{"compound": "Cu6AsPS8", "space_group": "Pm", "method": "DFT-HSE06", "remark": "doubtful: it includes the strain energy of another functional's geometry", "alloy formation enthalpy from the Pmn21 parent compounds Cu3PS4 and Cu3AsS4 [meV/atom]": 0.018}